First-principles data

With DD-PBE0 on HSE06 geometries, we obtain for the C_N-Mg_B associate in h-BN (at the measured lattice, charge +1, spin 1/2, about Cs symmetry, nucleus: B with 3 N at 1.44 to 1.45 Å, 1.44 Å from the atom with the most spin, mean of 2 alike) an isotropic component of the boron-11 hyperfine interaction of -8.98 MHz, a b(¹¹B) (A∥ = a + 2b) of 3.55 MHz, a ¹¹B quadrupolar coupling constant C_Q of 3.70 MHz and a net spin within the atom's Voronoi cell of 0.005 electrons.